DFT results

Ga5AgSc3 [P-62m]
functional: r2SCAN
Ga 4p electron count per atom (filled states): 2.5
barycentre of the filled part of the Ga 4p band referenced to the Fermi energy: -3.52 eV

Cu6GeMoS8 [P6_3mc]
functional: r2SCAN
germanium electric field gradient (Vzz): -0.25 ×10²¹ V/m²
asymmetry parameter η of the Ge EFG tensor: 0.00
magnitude of CQ(Ge): 1.20 MHz
highest Ge NQR frequency: 0.200 MHz
molybdenum electric field gradient (Vzz): 0.88 ×10²¹ V/m²
asymmetry parameter η of the Mo EFG tensor: 0.00